First-principles data

AgNbTaS₄, neutral missing tantalum atom (V_Ta) in a sheet, 28-atom supercell; r2SCAN+SOC; DOS within ~0.4 eV of EF: 0.420 states/eV per atom
Al₂B₅N₇ in Cm, monoclinic; DFT-HSE06; calculated widest band gap in the vicinity of the Fermi level: 3.056 eV; calculated energy gap between occupied and unoccupied states: 3.056 eV
GaNaGeS₄ in I4̄, tetragonal, substitutional iron on the germanium site (Fe_Ge), 1 out of 4; DD-r2SCANH; calculated widest band gap in the vicinity of the Fermi level: 1.757 eV; calculated energy gap between occupied and unoccupied states: 1.757 eV; net spin magnetization integrated over the cell: 4 Bohr magnetons; maximum local spin moment: 3.537 Bohr magnetons
Pb₅MgS₂Se₄ in P1̄, triclinic, substitutional tin on the lead site (Sn_Pb) (next to 6 Se), 1 out of 20; DFT-HSE06; calculated widest band gap in the vicinity of the Fermi level: 1.108 eV; calculated energy gap between occupied and unoccupied states: 1.108 eV
BiPtBa in P6₃/mmc, hexagonal, (112̄0)-oriented surface, t_film = 9.4 Å; v2-sregTM; DOS within ~0.4 eV of EF: 0.777 states/eV per atom
Ni₆Pt₄CoFe in Immm, orthorhombic; DFT-PBEsol; total magnetic moment per atom: 0.86 μB/atom
Na4LiSbO5 in Cm; DFT-r2SCAN; V/N: 12.6 Å³ per atom
Ti₃Sr₂BaO₉ in P4/mmm, tetragonal, neutral missing oxygen atom (V_O) (site 4 of 4), 30-atom supercell; DFT-PBEsol (remark: doubtful: the moment doesn't fit the electron count, so bands are partly filled on this k-mesh); net spin magnetization integrated over the cell: 1.142 Bohr magnetons; maximum local spin moment: 0.111 Bohr magnetons
SnCa₃ in P6₃/mmc, hexagonal; DFT-r2SCAN; DOS within ~0.2 eV of EF: 0.306 states/eV per atom
Ni₄K₂TeSe₃ in Amm2, orthorhombic; DFT-PBEsol; V/N: 20.2 Å³ per atom
PtRhY in Imma, orthorhombic, neutral yttrium-on-platinum antisite defect (Y_Pt), vs. pure elements, 36 atoms/cell; DFT-PBEsol (remark: doubtful: it relaxed to a cell whose proportions differ from the given one's by over 8%); formation energy E_f: 1.89 eV
Hg₇ZnMg₂S₆Se₄ in C2, monoclinic; DFT-r2SCAN; orientationally averaged effective hole mass (harmonic average): 0.175 m0; mixing energy relative to MgZn₄S₃Se₂ and MgHg₄S₃Se₂ in the I4̄m2 structure: -0.056 meV/atom